We ran HSE06 on r²SCAN geometries on a Ga atom (bonded to 4 O; 3.85 Å from the defect) at an O vacancy with one H 3.0 Å away (charge -1; as H on metal; the missing O was bonded to 1 In and 2 Zn; the metals nearest to the vacant site are In at 1.5 Å, Zn at 1.7 Å, Zn at 2.6 Å, Ga at 3.1 Å and Zn at 3.1 Å) in amorphous indium gallium zinc oxide with an atomic ratio of In:Ga:Zn = 1:1:4 (remark: such values missed their lab check; a learned potential made the glass; metals trap two of the electrons, and in HSE06 such forms are almost never as stable as charge +1) and found that its C_Q (e²qQ/h) of ⁷¹Ga is 12.3 MHz.
We ran LAK on r²SCAN geometries on a Ga atom (neighbours O at 1.81, 1.82 and 1.90 Å; H at 1.62 Å; nearest metal Ga at 3.15 Å; 1.62 Å from the defect) at an O vacancy holding one H (charge +1; as H on metal; the missing O was bonded to 2 In and 1 Ga; nearest metals Ga at 1.7 Å, In at 2.1 Å, In at 2.3 Å, Ga at 3.4 Å and Ga at 3.5 Å) in amorphous In-Ga-O with In:Ga = 1:2 (remark: such values missed their lab check; a learned potential made the glass) and found that its C_Q (e²qQ/h) of ⁷¹Ga is 14.3 MHz and its quadrupolar asymmetry parameter ηQ is 0.87.
When a Ga atom (bonded to 6 O; 2.85 Å from the defect) at interstitial H (charge +1; as a hydroxyl; nearest metals Zn at 2.5 Å, Ga at 2.6 Å, In at 2.6 Å, Ga at 2.8 Å and Ga at 2.8 Å) in amorphous indium gallium zinc oxide with an atomic ratio of In:Ga:Zn = 1:4:1 is calculated with r2SCAN (remark: such values missed their lab check; a learned potential made the glass; includes a lasting rearrangement of the glass), the C_Q (e²qQ/h) of ⁷¹Ga is 16.4 MHz and the quadrupolar asymmetry parameter ηQ is 0.67.
We ran r²SCAN with semicore states on a Ga atom (bonded to 5 O at 1.89 to 2.03 Å) in amorphous Ga-Zn-O with Ga:Zn = 2:1 (defect-free, melt-quenched sample 3) (remark: such values missed their lab check; a learned potential made the glass) and found that its C_Q (e²qQ/h) of ⁷¹Ga is -19.1 MHz.
We ran r²SCAN with semicore states on a Ga atom (bonded to 5 O at 1.86 to 1.98 Å) in amorphous indium gallium zinc oxide with an atomic ratio of In:Ga:Zn = 3:2:1 (defect-free, melt-quenched sample 7) (remark: such values missed their lab check; a learned potential made the glass; the sign means little, as η is near 1) and found that its C_Q (e²qQ/h) of ⁷¹Ga is 9.5 MHz.
We ran HSE06 on r²SCAN geometries on a Ga atom (bonded to 4 O; 2.57 Å from the defect) at an O vacancy (charge +2; the missing O was bonded to 3 In and 1 Ga; nearest metals In at 2.4 Å, In at 2.5 Å, Ga at 2.6 Å, In at 2.8 Å and Zn at 3.4 Å) in amorphous indium gallium zinc oxide with an atomic ratio of In:Ga:Zn = 5:1:6 (remark: such values missed their lab check; a learned potential made the glass; the sign means little, as η is near 1) and found that its C_Q (e²qQ/h) of ⁷¹Ga is -25.7 MHz.
We ran LAK on r²SCAN geometries on a Ga atom (bonded to 6 O; to 5 O without the defect; 3.99 Å from the defect) at an O vacancy (charge 0; the missing O was bonded to 1 In and 2 Zn; nearest metals Zn at 1.8 Å, In at 1.8 Å, Zn at 1.8 Å, In at 3.4 Å and In at 3.4 Å) in amorphous indium gallium zinc oxide with an atomic ratio of In:Ga:Zn = 1:3:2 (remark: such values missed their lab check; a learned potential made the glass) and found that its C_Q (e²qQ/h) of ⁷¹Ga is -21.4 MHz.
When a Ga atom (bonded to 4 O; 2.45 Å from the defect) at interstitial H (charge +1; as a hydroxyl; nearest metals Ga at 2.4 Å, Ga at 2.5 Å, In at 2.6 Å, Ga at 2.7 Å and In at 3.0 Å) in amorphous In-Ga-Zn oxide (In:Ga:Zn = 1:2:1) is calculated with LAK on r²SCAN geometries (remark: such values missed their lab check; a learned potential made the glass), the C_Q (e²qQ/h) of ⁷¹Ga is 30.7 MHz.
We ran LAK on r²SCAN geometries on a Ga atom (bonded to 4 O at 1.83 to 1.96 Å) in amorphous Ga2O3 (defect-free, quenched sample 7) (remark: such values missed their lab check; a learned potential made the glass) and found that its C_Q (e²qQ/h) of ⁷¹Ga is 22.8 MHz.
We ran r2SCAN on a Ga atom (bonded to 4 O; 3.28 Å from the defect) at an O vacancy with one H 2.2 Å away (charge -1; as H on metal; the missing O was bonded to 1 Ga and 2 Zn; the metals nearest to the vacant site are Zn at 1.6 Å, Ga at 1.7 Å, Zn at 1.7 Å, Zn at 2.7 Å and Zn at 3.3 Å) in amorphous InGaZnO4 (a-InGaZnO4) (remark: such values missed their lab check; a learned potential made the glass; it may ionize in a larger cell; metals trap two of the electrons, and in HSE06 such forms are almost never as stable as charge +1) and found that its C_Q (e²qQ/h) of ⁷¹Ga is -22.3 MHz and its quadrupolar asymmetry parameter ηQ is 0.71.
When a Ga atom (bonded to 4 O and 1 H; to 5 O without the defect; 1.79 Å from the defect) at an O vacancy holding one H (charge +1; as H on metal; the missing O was bonded to 1 In and 2 Ga; nearest metals Ga at 1.8 Å, Ga at 2.0 Å, In at 2.6 Å, In at 3.3 Å and In at 3.3 Å) in amorphous In-Ga-O with In:Ga = 2:1 is calculated with r2SCAN (remark: such values missed their lab check; a learned potential made the glass), the C_Q (e²qQ/h) of ⁷¹Ga is 25.9 MHz and the quadrupolar asymmetry parameter ηQ is 0.53.
When a Ga atom (bonded to 4 O; 3.47 Å from the defect) at an O vacancy holding one H (charge -1; as H on metal; the missing O was bonded to 2 Ga and 1 Zn; nearest metals Ga at 1.2 Å, Ga at 1.7 Å, Zn at 2.7 Å, Ga at 3.5 Å and Zn at 3.6 Å) in amorphous Ga-Zn-O with Ga:Zn = 1:1 is calculated with HSE06 on r²SCAN geometries (remark: such values missed their lab check; a learned potential made the glass; metals trap two of the electrons), the C_Q (e²qQ/h) of ⁷¹Ga is -19.9 MHz.
We ran r2SCAN on a Ga atom (bonded to 5 O; to 4 O without the defect; 2.96 Å from the defect) at interstitial H (charge -1; as a hydroxyl; nearest metals Zn at 2.4 Å, Zn at 2.4 Å, Ga at 2.6 Å, In at 2.7 Å and Ga at 3.0 Å) in amorphous indium gallium zinc oxide with an atomic ratio of In:Ga:Zn = 1:3:6 (remark: such values missed their lab check; a learned potential made the glass; metals trap two of the electrons, and in HSE06 such forms are almost never as stable as charge +1; includes a lasting rearrangement of the glass) and found that its C_Q (e²qQ/h) of ⁷¹Ga is -20.8 MHz and its quadrupolar asymmetry parameter ηQ is 0.52.
We ran r2SCAN on a Ga atom (bonded to 4 O; 3.67 Å from the defect) at an O vacancy with one H 3.7 Å away (charge -1; as H on metal; the missing O was bonded to 1 In, 1 Ga and 1 Zn; the metals nearest to the vacant site are In at 2.2 Å, In at 2.6 Å, Ga at 3.3 Å, Zn at 3.6 Å and Ga at 3.8 Å) in amorphous indium gallium zinc oxide with an atomic ratio of In:Ga:Zn = 2:1:1 (remark: such values missed their lab check; a learned potential made the glass; it may ionize in a larger cell; metals trap two of the electrons, and in HSE06 such forms are almost never as stable as charge +1; includes a lasting rearrangement of the glass) and found that its C_Q (e²qQ/h) of ⁷¹Ga is 18.8 MHz and its quadrupolar asymmetry parameter ηQ is 0.58.
When a Ga atom (bonded to 5 O at 1.82 to 2.25 Å) in amorphous In-Ga-O with In:Ga = 1:5 (defect-free, melt-quenched sample 6) is calculated with r²SCAN with semicore states (remark: such values missed their lab check; a learned potential made the glass), the C_Q (e²qQ/h) of ⁷¹Ga is 27.8 MHz.
When a Ga atom (bonded to 5 O at 1.85 to 2.00 Å) in amorphous indium gallium zinc oxide with an atomic ratio of In:Ga:Zn = 2:1:3 (defect-free, melt-quenched sample 6) is calculated with LAK on r²SCAN geometries (remark: such values missed their lab check; a learned potential made the glass), the C_Q (e²qQ/h) of ⁷¹Ga is 14.8 MHz.